DFT results

Compound, Symmetry, System, Theory, Remark, Result, lab value
V2CrN, P63/mmc, -, optPBE-vdW, -, DOS within ~0.2 eV of E_F 1.098 states/eV per atom, -
Lu2Cu2SrPbS6, "Amm2, no. 38", -, HISS, -, theoretical E_g (direct) 3.109 eV, -
NaInTiF6, P312, -, PET-OMat-S (machine-learned potential), -, minimum optical phonon frequency ω_min at the Γ point (imaginary modes negative) 51.10 cm-1, -
Fe3In2Si4 (iron indium silicide), "Cmcm, no. 63", -, DFT (PBEsol), -, compression modulus 159 GPa, -
CuS2C2O6F6, P-1, -, rev-vdW-DF2, -, largest atomic spin magnetic moment 0.659 μ_B, -
MgCdY6Al4, P4/mmm, -, DFT (PBEsol), -, DOS within ~0.4 eV of E_F 0.585 states/eV per atom; polycrystalline shear modulus in the Voigt-Reuss-Hill approximation 33.09 GPa; Young's modulus (Voigt–Reuss–Hill average) 84.29 GPa; second-order elastic constant C11 81.25 GPa; second-order elastic constant C12 49.85 GPa; second-order elastic constant C13 55.19 GPa, -
Co-Ga compound Co3Ga, "Pm-3m, no. 221", -1% biaxial strain in the (001) plane, PBEsol+SOC, -, magnetic moment per atom 0.98 μ_B/atom, -
MgZnSn2P4O16, "C2/m, no. 12", -, DFT (PBEsol), -, cell volume per atom 11.6 Å³ per atom, -
L12 TiAl3, -, +0.75% biaxial strain in the (001) plane, hybrid DFT (HSE06), -, theoretical energy gap 0.00 eV, "unstrained TiAl3 (phase not stated): band gap 0 eV (metallic, no gap)"
C3H6N8, "P-1, no. 2", at 4 GPa, PBEsol+D3(BJ), -, theoretical energy gap 3.73 eV, -
PtS2Cl6, P-1, at 4 GPa, HSE06+D3(BJ), -, theoretical energy gap 2.98 eV, -
Ni2S (nickel sulfide), "Cmcm, no. 63", -, r²SCAN+rVV10, -, theoretical energy gap 0.00 eV, -
CBrAs, R3m, -, MACE-MPA-0+D3(BJ) (machine-learned potential), -, cell volume per atom 35.6 Å³ per atom, -
W-Cu compound WCu8, "I4/mmm, no. 139", -, EAM (force field), doubtful: it relaxed to a cell whose proportions differ from the given one's by over 8%; without LO-TO splitting, maximum zone-center phonon frequency (no LO-TO splitting) 242 cm-1, -
V-Nb-Ga compound V2NbGa2, "P4/mbm, no. 127", -, PET-OMat-S (machine-learned potential), -, polycrystalline shear modulus in the Voigt-Reuss-Hill approximation 40.24 GPa; Young's modulus (Voigt–Reuss–Hill average) 111.1 GPa; second-order elastic constant C11 194.2 GPa; second-order elastic constant C12 190.0 GPa; second-order elastic constant C13 103.0 GPa; second-order elastic constant C33 227.1 GPa, -
Hf-V-Pd compound HfVPd10, "C2/m, no. 12", -, DFT (PBEsol), -, enthalpy of formation -0.42 eV per atom, -